compound, symmetry, case, theory, theoretical smallest direct gap [eV]
ZrPtS4, P2/m, under uniaxial strain of +1% in the [001] direction, GW (G0W0@PBE), 1.323
TiSiC2, P6_3mc, under uniaxial strain of +0.8% in the [0001] direction, GGA-PBEsol, 0.983